1. AlGeTe3 in R-3, carriers: electrons: HSE HSE06 conduction-band effective mass in the light-mass direction 0.26 mₑ, largest principal electron effective mass (HSE06) 0.75 mₑ, assured electron DOS mass mde calculated with the HSE06 hybrid functional 0.28 mₑ, HSE06 Fermi surface complexity factor for electrons 6.8, assured Fermi surface complexity factor for electrons from HSE06 1.5, minimum vertical separation between the two lowest conduction bands near the CBM (HSE06) 0.12 eV
2. MgGa2GeO6 in P21/c, carriers: electrons: HSE HSE06 conduction-band effective mass in the light-mass direction 0.32 mₑ, largest principal electron effective mass (HSE06) 0.35 mₑ, assured electron DOS mass mde calculated with the HSE06 hybrid functional 0.32 mₑ, HSE06 Fermi surface complexity factor for electrons 1, assured Fermi surface complexity factor for electrons from HSE06 1, minimum vertical separation between the two lowest conduction bands near the CBM (HSE06) 2.25 eV